Calculated properties

cubic BaZrO3 in Pm-3m, Ca substituting for Ba, 1 in 8
functional: DFT-PBEsol
remark: doubtful: the result may have an error that comes from the set-up or the analysis
mean distance from the doped site to its 12 nearest neighbours: 2.929 Å